First-principles data

Formula & Case & Functional & Remark & Log10 of the rate constant of the reaction from the adsorbed state in s⁻¹ (250 °C) \\
\hline
amorphous Si3N4 with 4.3 NH2 and 4.3 NH per nm², carrying the product of Mo(CO)6 → Mo(CO)5* + CO & reaction Mo(CO)5* + H2 → Mo(CO)4(H2)* + CO, lateral cell area 1.16 nm², under 10 Pa of gas & transition-state theory on ωB97M-V//r2SCAN+rVV10 & not checked against measurements; its edge-sharing tetrahedra may be unusually reactive; one patch of a glass that a learned potential made; the ligand could probably leave far faster unaided; the slab has a lower form & 2.0 \\
non-crystalline SiO$_2$ with 4.1 surface OH groups per square nanometer & reaction O-H* + Mo(cht)(CO)3 → O-Mo(CO)3(cht·H)* (Mo(cht)(CO)3 = tricarbonyl(cycloheptatriene)molybdenum) at a full inhibitor layer of trimethoxy(propyl)silane (bound by Si(nPr)(OMe)3 + H* → SiC5H13O2* + CH4O; 2.8 per nm²), less one molecule per cell,, lateral cell area 1.45 nm², under 10 Pa of gas & transition-state theory on rev-vdW-DF2//r2SCAN+rVV10 & not checked against measurements; an unconfirmed saddle; one patch of a glass that a learned potential made; the slab has a lower form; with estimated vibrations & -1.0 \\